Calculated properties

| Compound | System | Method | Remark | Segregation energy from a substitutional site in bulk RhAl (negative if bound) [eV] |
|---|---|---|---|---|
| substitutional Co at the Rh site of the Σ5 (310)[001] symmetric tilt grain boundary in CsCl-type RhAl | Rh substitutional site, 1.3 Å off the boundary plane, 1 solute/0.84 nm² | r2SCAN | not checked against measurements | -0.14 |